Calculated properties

We ran PBE on monoclinic indium copper oxide InCu7O4 (C2/m) and found that its min. optical phonon freq. at Γ (imag. as negative) is 35.35 cm⁻¹.
When tetragonal lanthanum iron aluminum oxide La2FeAlO6 (P4/mmm) (at p = 4.5 GPa) is calculated with PBE (remark: doubtful), the largest atomic spin magnetic moment is 2.233 Bohr magnetons.